{"compound": "single Rh atom adsorbed on clean orthorhombic NiSi(010) (Pnma axes, b shortest)", "method": "RPBE", "remark": "the same calculation in r2SCAN+rVV10 missed its lab check on metal adatoms; the thin slab distorts; the surface is metastable, as it has a lower form", "adsorption energy referenced to the isolated gas-phase atom (negative if bound) [eV]": -6.025}
{"compound": "Cu adatom on Cu(111), ε_biax = +3%", "method": "r²SCAN+rVV10", "remark": "this method missed its lab check on metal adatoms", "adsorption energy referenced to the isolated gas-phase atom (negative if bound) [eV]": -3.146}
{"compound": "single Mo adatom on the Ru(0001) surface alloy with 25 at.% Ta in the outermost layer", "method": "r²SCAN+rVV10", "remark": "this method missed its lab check on metal adatoms; the added element's arrangement is assumed", "adsorption energy referenced to the isolated gas-phase atom (negative if bound) [eV]": -5.522}
{"compound": "lone Mo adatom on two epitaxial Ag monolayers strained to the in-plane lattice of the underlying W(110)", "method": "RPBE", "remark": "the same calculation in r2SCAN+rVV10 missed its lab check on metal adatoms; the added element's arrangement is assumed", "adsorption energy referenced to the isolated gas-phase atom (negative if bound) [eV]": -1.606}
{"compound": "a single W adatom on one layer of pseudomorphic Pd on Mo(110)", "method": "RPBE", "remark": "the same calculation in r2SCAN+rVV10 missed its lab check on metal adatoms; the adatom is metastable, as it's lower once it enters or rearranges the surface; the added element's arrangement is assumed", "adsorption energy referenced to the isolated gas-phase atom (negative if bound) [eV]": -3.557}
{"compound": "a single Ir adatom on two layers of pseudomorphic Pt on Ir(111)", "method": "RPBE", "remark": "the same calculation in r2SCAN+rVV10 missed its lab check on metal adatoms; functionals disagree on its spin; the added element's arrangement is assumed", "adsorption energy referenced to the isolated gas-phase atom (negative if bound) [eV]": -3.710}
{"compound": "adsorbed C monomer on the clean (001) surface of beta-Mo2N", "method": "rev-vdW-DF2", "remark": "not checked against measurements", "adsorption energy referenced to the isolated gas-phase atom (negative if bound) [eV]": -8.139}
{"compound": "Rh adatom on Rh(111), ε_biax = +3%", "method": "RPBE", "remark": "the same calculation in r2SCAN+rVV10 missed its lab check on metal adatoms; the program warned about an electronic state; functionals disagree on its spin", "adsorption energy referenced to the isolated gas-phase atom (negative if bound) [eV]": -3.840}
{"compound": "single Ru adatom on a pseudomorphic monolayer Ru film on Ta(110)", "method": "r²SCAN+rVV10", "remark": "this method missed its lab check on metal adatoms; the adatom is partly embedded, or the surface buckles under it; the slab's magnetism may be an artefact; the clean slab's structure differs between functionals; the added element's arrangement is assumed", "adsorption energy referenced to the isolated gas-phase atom (negative if bound) [eV]": -6.016}
{"compound": "a single Ta adatom on Pt(111)", "method": "r²SCAN+rVV10", "remark": "this method missed its lab check on metal adatoms; the program warned about an electronic state", "adsorption energy referenced to the isolated gas-phase atom (negative if bound) [eV]": -8.315}
{"compound": "Ir monomer on bare MgO(100)", "method": "r²SCAN+rVV10", "remark": "this method missed its lab check on metal adatoms", "adsorption energy referenced to the isolated gas-phase atom (negative if bound) [eV]": -2.081}
{"compound": "single Ru adatom on the Co(0001) surface alloy with 25 at.% Cr in the outermost layer", "method": "RPBE", "remark": "the same calculation in r2SCAN+rVV10 missed its lab check on metal adatoms; functionals disagree on its spin; the added element's arrangement is assumed", "adsorption energy referenced to the isolated gas-phase atom (negative if bound) [eV]": -4.568}
{"compound": "single Pd adatom on 1L-MoS2", "method": "HSE06+D3(BJ)//r²SCAN+rVV10", "remark": "the same calculation in r2SCAN+rVV10 missed its lab check on metal adatoms", "adsorption energy referenced to the isolated gas-phase atom (negative if bound) [eV]": -2.274}